We ran DFT-r2SCAN on tetragonal UFe2Si2 in I4/mmm and found that its net magnetic moment μ is 0.43 Bohr magnetons per atom.
When KBe2F5 in P321 is calculated with r2SCAN+U ΔSCF, scaled to measurement, the estimated lowest Eu²⁺ 4f→5d absorption energy is 3.10 eV.
We ran PBEsol on Si: the Si(001) surface with 1 B, 2 P and 1 H added, structure 033cca and found that its E − E_start is -0.27 eV.
We ran band-to-band tunnelling in the simulated diode, from HSE06-matched PBE bands on 1e15 cm⁻³ doped AlGa3As3P of thickness 1.5 µm (remark: an upper limit) and found that its log₁₀ of the tunnelling current density Jt at the breakdown voltage is -20 A/cm².